SrMgP3O2N5 [P21/c], C on O's site, site 4e at 0.21 0.09 0.13, in the growth that favours it most
functional: r2SCAN with HSE06 band edges
formation energy (charge +2, Fermi level at VBM): 1.59 eV
formation energy (charge +1, Fermi level at VBM): 2.73 eV
formation energy (charge -1, Fermi level at VBM): 6.44 eV
formation energy (charge -2, Fermi level at VBM): 9.92 eV

MoSeS [P-3m1], F on Se's site, in the growth that favours it most
functional: r2SCAN+rVV10 with HSE06 band edges
formation energy (charge +1, Fermi level at VBM): 0.89 eV
formation energy (charge 0, Fermi level at VBM): 1.35 eV
formation energy (charge -1, Fermi level at VBM): 2.58 eV